Simulation summary

optB88-vdW//rev-vdW-DF2 run on CCHCHCCHC adsorbed on the Al/Ru-terminated RuAl(110) surface (remark: the same calculation in rev-vdW-DF2 missed its lab check) finished: energy of formation from CH4(g) and H2(g) = 6.72 eV
optB88-vdW//rev-vdW-DF2 run on SiH3SiHSiH3 adsorbed on Ni/Si-terminated NiSi(111) precovered with 6.9 Cl per nm², 1.16 nm² cell (remark: the same calculation in rev-vdW-DF2 missed its lab check on clean surfaces) finished: energy of formation from SiH4(g) and H2(g) = -0.43 eV, weakening of adsorption relative to the clean surface (positive if weaker) = 0.77 eV